Calculated properties

r²SCAN+rVV10 shifted to the HSE06 gap predicts that monoclinic C$_4$H$_6$HgN$_8$S$_2$ (P2$_1$/c) has a principal refractive index at 589 nm (axis inclined 30° to c) of 1.86, a n$_b$(589 nm) of 1.94 and a n (λ = 589 nm, E at 34° to a) of 2.14.
r²SCAN+rVV10 gives triclinic CsPSe$_5$Ti (P-1) a principal EFG component V$_{zz}$ at the Cs site of -3.68 ×10²¹ V/m², a Cs quadrupolar asymmetry parameter η$_Q$ of 0.44, a modulus of the cesium nuclear quadrupole coupling e²Qq/h of 0.305 MHz, a highest pure quadrupole resonance frequency of cesium of 0.064 MHz, a principal EFG component V$_{zz}$ at the Ti site of -2.65 ×10²¹ V/m² and a Ti quadrupolar asymmetry parameter η$_Q$ of 0.45.
DFT (r2SCAN) gives monoclinic CoMnS$_3$Tl (P2$_1$/m) a ΔE$_{hull}$ of 56 meV atom⁻¹, a crystal binding energy relative to isolated atoms of 3.79 eV per atom, a calculated density of 5.14 g/cc and a formation energy with SOC of -0.616 eV per atom.
r²SCAN+rVV10 predicts that monoclinic AuBaTe$_3$V (P2$_1$/m) has a Ba 5d contribution to N(E$_F$) in states per eV per Ba atom of 0.059, an Au 5d contribution to N(E$_F$) in states per eV per Au atom of 0.12, a V 3d contribution to N(E$_F$) in states per eV per V atom of 1.24, a Te 5s contribution to N(E$_F$) in states per eV per Te atom of 0.006 and a Te 5p contribution to N(E$_F$) in states per eV per Te atom of 0.21.